## monoclinic Ba₂La₂Si₃Ge [Cm, no. 8]
MS-B86bl results
remark: doubtful: it includes the strain energy of another functional's geometry
energy of mixing ΔE_mix (reference states: BaLaSi₂ and BaLaGe₂, both in space group Cmcm): 5.829 meV atom⁻¹